Simulation summary

r2SCAN+rVV10 predicts that the 119Sn Mössbauer spectrum of NH4Sn(HPO4)F (space group Pnma) has an isomeric shift of Sn referred to CaSnO$_3$ or SnO$_2$ of 3.04 mm/s, a Sn Mössbauer ΔE$_Q$ of 2.16 mm/s, a principal EFG component V$_{zz}$ at the Sn site of -26.0 ×10²¹ V/m² and a η of the EFG at Sn of 0.06.
r²SCAN predicts that the 119Sn Mössbauer spectrum of Ca2RhSnGe (space group No. 12) has an isomeric shift of Sn referred to CaSnO$_3$ or SnO$_2$ of 1.91 mm/s, a Sn Mössbauer ΔE$_Q$ of -1.00 mm/s, a principal EFG component V$_{zz}$ at the Sn site of 12.0 ×10²¹ V/m² and a η of the EFG at Sn of 0.20.
r2SCAN+rVV10 predicts that Sn-119 Mossbauer data on orthorhombic AuSn$_2$Sb$_2$ (space group Pbam) has an isomeric shift of Sn referred to CaSnO$_3$ or SnO$_2$ of 2.72 mm/s, a Sn Mössbauer ΔE$_Q$ of 0.65 mm/s, a principal EFG component V$_{zz}$ at the Sn site of -7.74 ×10²¹ V/m² and a η of the EFG at Sn of 0.34.
r²SCAN predicts that Sn-119 Mossbauer data on hexagonal Li$_3$Sc$_3$SnGe$_2$ (space group P$\bar{6}$2m) has an isomeric shift of Sn referred to CaSnO$_3$ or SnO$_2$ of 1.80 mm/s, a Sn Mössbauer ΔE$_Q$ of 0.92 mm/s, a principal EFG component V$_{zz}$ at the Sn site of -11.1 ×10²¹ V/m² and a η of the EFG at Sn of 0.00.
r²SCAN gives Sn-119 Mossbauer data on tetragonal Rh$_2$AgSn$_2$ (space group P4/mbm) an isomeric shift of Sn referred to CaSnO$_3$ or SnO$_2$ of 1.48 mm/s, a Sn Mössbauer ΔE$_Q$ of 1.20 mm/s, a principal EFG component V$_{zz}$ at the Sn site of -14.2 ×10²¹ V/m² and a η of the EFG at Sn of 0.34.
r2SCAN+rVV10 predicts that Sn-119 Mossbauer data on trigonal Cs$_3$SrSn$_2$Br$_9$ (space group P$\bar{3}$m1) has an isomeric shift of Sn referred to CaSnO$_3$ or SnO$_2$ of 4.17 mm/s, a Sn Mössbauer ΔE$_Q$ of -0.02 mm/s, a principal EFG component V$_{zz}$ at the Sn site of 0.192 ×10²¹ V/m² and a η of the EFG at Sn of 0.00.
r2SCAN+rVV10 gives Sn-119 Mossbauer data on monoclinic NaAg$_2$SnF$_8$ (space group P2/m) an isomeric shift of Sn referred to CaSnO$_3$ or SnO$_2$ of -0.21 mm/s, a Sn Mössbauer ΔE$_Q$ of -0.74 mm/s, a principal EFG component V$_{zz}$ at the Sn site of 8.35 ×10²¹ V/m² and a η of the EFG at Sn of 0.67.
r²SCAN gives Sn-119 Mossbauer data on tetragonal Y$_5$SnS$_4$ (space group I4/m) an isomeric shift of Sn referred to CaSnO$_3$ or SnO$_2$ of 1.92 mm/s, a Sn Mössbauer ΔE$_Q$ of -0.12 mm/s, a principal EFG component V$_{zz}$ at the Sn site of 1.41 ×10²¹ V/m² and a η of the EFG at Sn of 0.00.
r2SCAN+rVV10 gives Sn-119 Mossbauer data on tetragonal La$_8$SnSb$_5$ (space group I$\bar{4}$) an isomeric shift of Sn referred to CaSnO$_3$ or SnO$_2$ of 1.90 mm/s, a Sn Mössbauer ΔE$_Q$ of -0.32 mm/s, a principal EFG component V$_{zz}$ at the Sn site of 3.88 ×10²¹ V/m² and a η of the EFG at Sn of 0.00.
r2SCAN+rVV10 gives Sn-119 Mossbauer data on trigonal NaBiSnCl$_6$ (space group P$\bar{3}$1c) an isomeric shift of Sn referred to CaSnO$_3$ or SnO$_2$ of 4.34 mm/s, a Sn Mössbauer ΔE$_Q$ of -0.07 mm/s, a principal EFG component V$_{zz}$ at the Sn site of 0.84 ×10²¹ V/m² and a η of the EFG at Sn of 0.00.
r2SCAN+rVV10 gives Sn-119 Mossbauer data on tetragonal CaSnGeCl$_6$ (space group P4$_2$nm) an isomeric shift of Sn referred to CaSnO$_3$ or SnO$_2$ of 4.38 mm/s, a Sn Mössbauer ΔE$_Q$ of 0.20 mm/s, a principal EFG component V$_{zz}$ at the Sn site of -2.36 ×10²¹ V/m² and a η of the EFG at Sn of 0.33.
r²SCAN gives Sn-119 Mossbauer data on orthorhombic Ca$_2$AuSn (space group Amm2) an isomeric shift of Sn referred to CaSnO$_3$ or SnO$_2$ of 2.03 mm/s, a Sn Mössbauer ΔE$_Q$ of -1.61 mm/s, a principal EFG component V$_{zz}$ at the Sn site of 19.1 ×10²¹ V/m² and a η of the EFG at Sn of 0.32.
r²SCAN predicts that Sn-119 Mossbauer data on cubic Sr$_6$SnO$_8$ (space group Fm$\bar{3}$m) has an isomeric shift of Sn referred to CaSnO$_3$ or SnO$_2$ of 0.28 mm/s and a Sn Mössbauer ΔE$_Q$ of 0.00 mm/s.
r²SCAN gives Sn-119 Mossbauer data on trigonal Tl$_2$Sn(PO$_4$)$_2$ (space group P$\bar{3}$) an isomeric shift of Sn referred to CaSnO$_3$ or SnO$_2$ of -0.20 mm/s, a Sn Mössbauer ΔE$_Q$ of 0.05 mm/s, a principal EFG component V$_{zz}$ at the Sn site of -0.64 ×10²¹ V/m² and a η of the EFG at Sn of 0.00.
r²SCAN gives Sn-119 Mossbauer data on trigonal Cs$_2$SnAs$_2$O$_6$ (space group P$\bar{3}$m1) an isomeric shift of Sn referred to CaSnO$_3$ or SnO$_2$ of 0.18 mm/s, a Sn Mössbauer ΔE$_Q$ of -0.08 mm/s, a principal EFG component V$_{zz}$ at the Sn site of 0.93 ×10²¹ V/m² and a η of the EFG at Sn of 0.00.
r²SCAN predicts that Sn-119 Mossbauer data on orthorhombic PdAu$_{14}$Sn (space group Amm2) has an isomeric shift of Sn referred to CaSnO$_3$ or SnO$_2$ of 1.96 mm/s, a Sn Mössbauer ΔE$_Q$ of 0.58 mm/s, a principal EFG component V$_{zz}$ at the Sn site of -6.77 ×10²¹ V/m² and a η of the EFG at Sn of 0.51.
r2SCAN+rVV10 gives the 119Sn Mössbauer spectrum of Fr2SnTe2Se (space group C2/m) an isomeric shift of Sn referred to CaSnO$_3$ or SnO$_2$ of 1.67 mm/s, a Sn Mössbauer ΔE$_Q$ of 1.09 mm/s, a principal EFG component V$_{zz}$ at the Sn site of -12.0 ×10²¹ V/m² and a η of the EFG at Sn of 0.78.
r²SCAN gives the 119Sn Mössbauer spectrum of VRhSn (space group F-43m) an isomeric shift of Sn referred to CaSnO$_3$ or SnO$_2$ of 1.51 mm/s and a Sn Mössbauer ΔE$_Q$ of 0.00 mm/s.
r²SCAN gives the 119Sn Mössbauer spectrum of Zn2SnSiN4 (space group Pmn21) an isomeric shift of Sn referred to CaSnO$_3$ or SnO$_2$ of 0.94 mm/s, a Sn Mössbauer ΔE$_Q$ of -0.45 mm/s, a principal EFG component V$_{zz}$ at the Sn site of 5.39 ×10²¹ V/m² and a η of the EFG at Sn of 0.22.
r2SCAN+rVV10 gives Sn-119 Mossbauer data on monoclinic SrSnSe$_2$ (space group P2$_1$/m) an isomeric shift of Sn referred to CaSnO$_3$ or SnO$_2$ of 3.72 mm/s, a Sn Mössbauer ΔE$_Q$ of -0.56 mm/s, a principal EFG component V$_{zz}$ at the Sn site of 6.62 ×10²¹ V/m² and a η of the EFG at Sn of 0.38.
r²SCAN gives Sn-119 Mossbauer data on hexagonal SrHgSn (space group P6$_3$mc) an isomeric shift of Sn referred to CaSnO$_3$ or SnO$_2$ of 2.03 mm/s, a Sn Mössbauer ΔE$_Q$ of 0.24 mm/s, a principal EFG component V$_{zz}$ at the Sn site of -2.93 ×10²¹ V/m² and a η of the EFG at Sn of 0.00.
r2SCAN+rVV10 gives Sn-119 Mossbauer data on orthorhombic BaPdSnBi (space group Cmcm) an isomeric shift of Sn referred to CaSnO$_3$ or SnO$_2$ of 1.94 mm/s, a Sn Mössbauer ΔE$_Q$ of 0.97 mm/s, a principal EFG component V$_{zz}$ at the Sn site of -11.5 ×10²¹ V/m² and a η of the EFG at Sn of 0.33.
r²SCAN predicts that Sn-119 Mossbauer data on hexagonal BaZnSn (space group P6$_3$/mmc) has an isomeric shift of Sn referred to CaSnO$_3$ or SnO$_2$ of 1.83 mm/s, a Sn Mössbauer ΔE$_Q$ of 0.62 mm/s, a principal EFG component V$_{zz}$ at the Sn site of -7.46 ×10²¹ V/m² and a η of the EFG at Sn of 0.00.
r²SCAN gives Sn-119 Mossbauer data on tetragonal Pt$_4$Sn (space group I4/m) an isomeric shift of Sn referred to CaSnO$_3$ or SnO$_2$ of 1.06 mm/s, a Sn Mössbauer ΔE$_Q$ of -0.13 mm/s, a principal EFG component V$_{zz}$ at the Sn site of 1.55 ×10²¹ V/m² and a η of the EFG at Sn of 0.00.
r²SCAN predicts that the 119Sn Mössbauer spectrum of Ti6NiSn2 (space group P-62m) has an isomeric shift of Sn referred to CaSnO$_3$ or SnO$_2$ of 1.73 mm/s, a Sn Mössbauer ΔE$_Q$ of -1.46 mm/s, a principal EFG component V$_{zz}$ at the Sn site of 17.6 ×10²¹ V/m² and a η of the EFG at Sn of 0.03.
r²SCAN predicts that Sn-119 Mossbauer data on tetragonal Mn$_2$Ni$_9$Sn (space group P4/mmm) has an isomeric shift of Sn referred to CaSnO$_3$ or SnO$_2$ of 1.37 mm/s, a Sn Mössbauer ΔE$_Q$ of -0.13 mm/s, a principal EFG component V$_{zz}$ at the Sn site of 1.54 ×10²¹ V/m² and a η of the EFG at Sn of 0.00.
r²SCAN gives the 119Sn Mössbauer spectrum of Ni2InSnO6 (space group R3) an isomeric shift of Sn referred to CaSnO$_3$ or SnO$_2$ of 0.30 mm/s, a Sn Mössbauer ΔE$_Q$ of -0.40 mm/s, a principal EFG component V$_{zz}$ at the Sn site of 4.80 ×10²¹ V/m² and a η of the EFG at Sn of 0.00.
r²SCAN gives Sn-119 Mossbauer data on hexagonal Pd$_6$Sn$_2$P (space group P$\bar{6}$2m) an isomeric shift of Sn referred to CaSnO$_3$ or SnO$_2$ of 1.62 mm/s, a Sn Mössbauer ΔE$_Q$ of -0.87 mm/s, a principal EFG component V$_{zz}$ at the Sn site of 10.4 ×10²¹ V/m² and a η of the EFG at Sn of 0.00.
r²SCAN predicts that Sn-119 Mossbauer data on hexagonal Ca$_3$PdSn$_3$Ge$_2$ (space group P$\bar{6}$2m) has an isomeric shift of Sn referred to CaSnO$_3$ or SnO$_2$ of 2.16 mm/s, a Sn Mössbauer ΔE$_Q$ of 1.15 mm/s, a principal EFG component V$_{zz}$ at the Sn site of -13.9 ×10²¹ V/m² and a η of the EFG at Sn of 0.11.
r²SCAN predicts that Sn-119 Mossbauer data on orthorhombic Ta$_{14}$WSn (space group Cmmm) has an isomeric shift of Sn referred to CaSnO$_3$ or SnO$_2$ of 1.32 mm/s, a Sn Mössbauer ΔE$_Q$ of -0.43 mm/s, a principal EFG component V$_{zz}$ at the Sn site of 4.56 ×10²¹ V/m² and a η of the EFG at Sn of 0.96.
r²SCAN gives Sn-119 Mossbauer data on orthorhombic Ca$_3$RhSn (space group Fmmm) an isomeric shift of Sn referred to CaSnO$_3$ or SnO$_2$ of 1.95 mm/s, a Sn Mössbauer ΔE$_Q$ of -0.49 mm/s, a principal EFG component V$_{zz}$ at the Sn site of 5.77 ×10²¹ V/m² and a η of the EFG at Sn of 0.36.
r2SCAN+rVV10 gives Sn-119 Mossbauer data on trigonal Tl$_3$Mn$_2$SnCl$_9$ (space group P$\bar{3}$m1) an isomeric shift of Sn referred to CaSnO$_3$ or SnO$_2$ of 4.33 mm/s, a Sn Mössbauer ΔE$_Q$ of 0.23 mm/s, a principal EFG component V$_{zz}$ at the Sn site of -2.72 ×10²¹ V/m² and a η of the EFG at Sn of 0.00.